| compound | case | method | remark | IIR per cell (E ⊥ surface) [km/mol] |
|---|---|---|---|---|
| p(2×2) buckled-dimer reconstruction of clean Si(100) | band of the antisymmetric deformation of CH3 bonded to N (mixed with the antisymmetric deformation of CH3 bonded to C; scissor of CH2 bonded to C and N; 10 modes per cell) at the reacting site after the step Hf(NEtMe)4 → Hf(NEtMe)3* + NEtMe*, 1.2 nm² cell | PBEsol | not checked against measurements; the product may have lower forms | 13 |
| amorphous SiO₂ with 4.1 OH/nm² | band of the rock of CH3 bonded to N (mixed with the bend of OH bonded to Si; umbrella of CH3 bonded to Si; the higher in wavenumber of 2 such; 2 modes per cell) at the reacting site after the step O-H* + SiMe3(NMe2) → O-SiMe2(NMe2)* + CH4, 1.5 nm² cell | r2SCAN+rVV10 | not checked against measurements; one small patch, and a learned potential made the glass; noisy force constants; the product may have lower forms | 68 |